Calculated properties

Ag<sub>8</sub>SbAsP (space group C2, #5) / PET-MAD-S 1.6 (machine-learned potential) / highest Γ-point phonon frequency of the simulation cell: 287.7 cm⁻¹
SnGe6Se3S2Te2 (space group Imm2) / PET-OMat-S (machine-learned potential) / highest Γ-point phonon frequency of the simulation cell: 246.3 cm⁻¹
CaMgMo<sub>2</sub>O<sub>8</sub> (space group P422, #89) / GGA-PBEsol / highest Γ-point phonon frequency of the simulation cell: 853.3 cm⁻¹
RbKMoCl<sub>4</sub>Br<sub>2</sub> (space group C2, #5) / PET-OMat-S (machine-learned potential) / highest Γ-point phonon frequency of the simulation cell: 303.5 cm⁻¹
Sr2Pd2Au2As2BiSb (space group Imma) / SevenNet-0 (machine-learned potential) / highest Γ-point phonon frequency of the simulation cell: 170.7 cm⁻¹ / enthalpy of mixing ΔH<sub>mix</sub> from the P4/nmm end members SrPdAuAsSb and SrPdAuAsBi: -6.416 meV atom⁻¹
Sr<sub>2</sub>TiSnO<sub>6</sub> (space group Fm-3m, #225) / r2SCAN meta-GGA / highest Γ-point phonon frequency of the simulation cell: 837.3 cm⁻¹
As<sub>2</sub>OSe<sub>2</sub> (space group C2/m, #12) / SevenNet-0+D3(BJ) (machine-learned potential) / highest Γ-point phonon frequency of the simulation cell: 596.5 cm⁻¹
InSbTe2S (space group Cm) / rVV10 / highest Γ-point phonon frequency of the simulation cell: 235.7 cm⁻¹
rocksalt tin monoselenide (space group Fm-3m, #225) / r2SCAN meta-GGA / highest Γ-point phonon frequency of the simulation cell: 82.14 cm⁻¹
BaAgCuSeS (space group C2/m, #12) / MACE-MPA-0 (machine-learned potential) / highest Γ-point phonon frequency of the simulation cell: 356.8 cm⁻¹
Ba<sub>2</sub>AgPd<sub>3</sub>Zn<sub>4</sub> (space group C222, #21) / SevenNet-0 (machine-learned potential) / highest Γ-point phonon frequency of the simulation cell: 172.0 cm⁻¹
ordered PbTe<sub>0.875</sub>Se<sub>0.125</sub> (space group Fmm2, #42) / GFN1-xTB (tight binding) / highest Γ-point phonon frequency of the simulation cell: 165.5 cm⁻¹ / enthalpy of mixing ΔH<sub>mix</sub> from the Cmcm end members PbTe and PbSe: -0.301 meV atom⁻¹